Calculations on the C-Sn pair (C_O–Sn_Hf) in monoclinic hafnia (P2_1/c, monoclinic) (charge +2, on the O site with 3 Hf at 2.04 to 2.14 Å) with r²SCAN yield a Bader charge of O (one atom 5.4 Å from the defect's centre) of -1.33 e.
With LAK on r2SCAN geometries, we obtain for an O atom (bonded to 2 In and 1 Zn; 1.75 Å from the defect) at interstitial H (charge -1; as a hydroxyl; nearest metals In at 2.6 Å, In at 2.6 Å, In at 2.7 Å, Zn at 2.9 Å and In at 2.9 Å) in amorphous In-Zn-O with In:Zn = 5:1 (remark: such values missed their lab check; a learned potential made the glass; it may ionize in a larger cell; metals trap two of the electrons, and in HSE06 such forms are almost never as stable as charge +1; includes a lasting rearrangement of the glass) a quadrupole coupling C_Q of ¹⁷O of 2.87 MHz.
With HSE06 on r2SCAN geometries, we obtain for a Zn atom (bonded to 5 O; 3.76 Å from the defect) at an O vacancy holding one H (charge -1; as H on metal; the missing O was bonded to 3 In and 1 Ga; nearest metals In at 1.8 Å, Ga at 1.9 Å, In at 2.4 Å, In at 2.8 Å and In at 3.4 Å) in amorphous multicomponent oxide with In, Ga and Zn cations in a mole ratio of 10:1:1 (remark: such values missed their lab check; a learned potential made the glass; it may ionize in a larger cell; metals trap two of the electrons, and in HSE06 such forms are almost never as stable as charge +1) a quadrupole coupling C_Q of ⁶⁷Zn of 11.9 MHz.
Calculations on an intermediate of the gas-phase protolysis Pt(CH3)3Cp + HI → Pt(CH3)2CpI + CH4 (singlet, whose only reacting bonds are the old Pt-C and the new H-C) with ωB97X-D3(BJ) yield a Pt-C distance (bond that the reaction breaks) of 2.50 Å, a Pt-C Mayer bond order (bond that the reaction breaks) of 0.37, a H-I distance (bond that the reaction breaks) of 2.74 Å, a H-I Mayer bond order (bond that the reaction breaks) of 0.14, a Pt-I distance (bond that the reaction forms) of 3.78 Å and a Pt-I Mayer bond order (bond that the reaction forms) of 0.16.
Calculations on one bromine atom incorporated substitutionally on the silicon sublattice of TiSi2 (C54 phase) 4.6 Å below the Si/Ti-terminated (131) surface (axes a < b < c) with BEEF-vdW on rescaled rev-vdW-DF2 geometries (remark: the same calculation in rev-vdW-DF2 missed its lab check on pure metals) yield a substitution energy (Br taken from gaseous HBr minus ½ H2, Si returned to solid Si) of 2.15 eV.
With rev-vdW-DF2, we obtain for Ru(Me-amd)2(CO)2 adsorbed on Ru(0001) precovered with 23.9 B per nm² (1.59 nm² cell, Me-amd: N,N'-dimethylacetamidinate) (remark: the surface itself rearranges; the search may have missed a lower arrangement of the layer) a shortest bond from adsorbate N to surface B of 1.54 Å, a shortest bond from adsorbate C to surface B of 1.63 Å, a shortest bond from adsorbate O to surface B of 1.42 Å, a longest Ru-N bond length within the adsorbate of 2.31 Å, a longest C-N bond length within the adsorbate of 1.48 Å and a longest C-C bond length within the adsorbate of 1.50 Å.
With r2SCAN+rVV10, we obtain for a Ge dangling bond (backed by two Ge and one O) near the interface of HfO2 on Ge(001) (0.4 Å into the Ge from interface 2, the lower (001) face of Ge against HfO2, total charge 0, reaction: Ge• + H2O → Ge-OH + H) (remark: one path at one site in one model; the start was held apart, and is no minimum; the released atom ends up bonded, not free; may include a change elsewhere in the stack; more than one step, with one saddle converged; the path dips below its start; not checked against measurements) a forward barrier of 0.78 eV.
With HSE06 on r2SCAN+rVV10 geometries, we obtain for layered hexagonal (held flat) AlN with Zn on 8.33% of the cation sites and Ti on 8.33% of the cation sites (clamped to the wurtzite phase's (0001) plane at 0% biaxial strain, one quasi-random Al40Zn4Ti4N48 cell) (remark: not checked against measurements) a highest filled level relative to the wurtzite film's (aligned at the anions) of 0.93 eV and a lowest empty level relative to the wurtzite film's (aligned at the anions) of 0.29 eV.